{"formula": "GdAuO3", "sg": "Pbcm, orthorhombic", "xc": "HSE06, on the structure from r2SCAN, of the electrons alone, at long wavelengths", "Δn (HSE06)": 0.410, "n (HSE06)": 2.219}
{"formula": "CdVO3", "sg": "P-1, triclinic", "xc": "r2SCAN+U", "calculated Eg^dir [eV]": 1.15}